We ran DFT-r2SCAN on orthorhombic ordered ThSe0.5S1.5 [Pmc21, No. 26] (species: S, start: crystal) (remark: the crystal is unstable) and found that its energy to give off solid S is 2.34 eV per S atom.
We ran r2SCAN+rVV10 on Ca2SeI2 [P-3m1] and found that its net magnetic moment is 0.00 μB/atom.